| crystal | space group | case | functional | remark | result |
|---|---|---|---|---|---|
| CrAl$_{12}$ | Im-3 | - | DFT-LDA | - | density of states within about 0.4 eV of the Fermi level 0.389 states/eV per atom |
| Ni4Au2Si7 | - | (001) film, about 8 Å thick, with Co for the outermost Ni | HSE06 hybrid DFT | - | density of states within about 0.2 eV of the Fermi level 0.345 states/eV per atom |
| MgPd$_3$In$_3$ | R-3m | Pb$_{\mathrm{In}}$ defect, site fraction 1/12 | PET-OMat-S (machine-learned potential) | - | substitution energy 0.8 eV |
| In$_4$PAsSb$_2$ | I-42m | Mg$_{\mathrm{In}}$ defect, site fraction 1/16 | DFT (PBEsol) | doubtful | substitution energy -0.1 eV |
| ZrBr$_2$ | R-3 | (10-11) surface, film thickness 14.5 Å | HLE16 | - | ionization potential 6.4 eV |
| Ti$_3$VC$_3$ | Cmcm | (001) surface, film thickness 4.3 Å | r2SCAN meta-GGA | - | calculated band gap 0.0 eV |
| ordered Ta$_{0.75}$Nb$_{0.25}$P | Imm2 | (100) surface, film thickness 6.6 Å | r2SCAN meta-GGA | - | mean distance to the nearest neighbour 2.465 Å; distance between the film's outermost nuclei 5.456 Å; shortest distance between two atoms 2.433 Å |
| LaSe$_2$ | P2$_1$/c | Te$_{\mathrm{Se}}$ defect (next to 1 Se), site fraction 1/16 | SevenNet-0 (machine-learned potential) | - | substitution energy 0.5 eV |
| Hf$_6$In$_2$N | P-3m1 | (0001) surface, film thickness 10.2 Å | HISS | - | work function 4.4 eV |
| MgInBr$_3$ | Pnma | (001) surface, film thickness 7.6 Å | DFT-LDA | - | electron affinity 3.3 eV |
| Y$_2$Ir$_3$Ga | P6$_3$/mmc | (10-10) surface, film thickness 4.7 Å | HSE06 hybrid DFT | doubtful: it includes the strain energy of another functional's geometry | surface energy 1.9 J/m² |
| MgFe$_2$P$_2$O$_8$ | P1 | V$_{\mathrm{O}}$[0] defect (site 7 of 8), 26 atoms/cell | LDA+U | doubtful | calculated widest gap near the Fermi level 1.812 eV |
| Hf$_2$Te | C2/m | (100) surface, film thickness 15.1 Å | PET-OMAD-S (machine-learned potential) | - | surface energy 0.8 J/m² |
| TiCuSn4 | P4/mcc | W substituting for Ti, 1 in 4 | HSE06 hybrid DFT | - | density of states within about 0.4 eV of the Fermi level 0.434 states/eV per atom |
| CaPb$_2$SnTe$_4$ | P2/m | - | SCAN | doubtful: it includes the strain energy of another functional's geometry | formation energy -0.7 eV per atom |
| Rb2AgCl7 | C2/m | - | HSE06 hybrid DFT | - | lattice constant a 11.54 Å; lattice constant b 6.991 Å; lattice constant c 9.025 Å; density 2.686 g/cm³; mean distance to the nearest neighbour 2.512 Å; β of the conventional cell 116.5 ° |